Computed values

formula, space group, theory, average DOS within approximately ±0.4 eV of the Fermi level [states/eV per atom]
PtAu7, Fm-3m, HSE06, 0.212